Simulation summary

According to GW (G₀W₀@PBE), half-Heusler PtScSb (space group F-43m) has a computed smallest direct gap of 0.731 eV.
According to HSE06@PBE, zinc-blende CdSe (space group F-43m) has a computed smallest direct gap of 1.330 eV. As measured, it has a band gap of 1.7 eV (zincblende, 300 K).